Computed values

| crystal | symmetry | system | method | result |
|---|---|---|---|---|
| Si₇C | P4̄m2, #115 | (001) in-plane biaxial strain of +1% | r2SCAN | strain energy 2.242 meV/atom; average in-plane stress (σxx + σyy)/2 (tensile > 0) 2.045 GPa |
| SrCuO₆I | P312, #149 | under uniaxial strain of +0.75% in the [11̄00] direction | SevenNet-0+D3(BJ) (machine-learned potential) | strain energy 0.201 meV/atom; uniaxial tensile stress (negative in compression) 0.654 GPa |